r2SCAN+rVV10 predicts that Bi4Y3Ca in P2/c has a bulk resistivity times mean free path along the axis where the product is largest of 54.5 ×10⁻¹⁶ Ω m².

r²SCAN predicts that ordered ScTe0.5Se0.5 in R-3m has a bulk resistivity times mean free path along the axis where the product is largest of 55.3 ×10⁻¹⁶ Ω m².

r²SCAN predicts that Ir3Ti4 in P-1 has a bulk resistivity times mean free path along the axis where the product is largest of 24.6 ×10⁻¹⁶ Ω m².

r²SCAN predicts that Y3Ge2 in P4/mbm has a bulk resistivity times mean free path along the axis where the product is largest of 46.6 ×10⁻¹⁶ Ω m² and a charge-current spin polarization P_j of 33 %.